According to PBEsol, Si: the Si(001) surface with 1 B and 2 Ga added, structure abf0f1 has an E − E_start of -3.08 eV.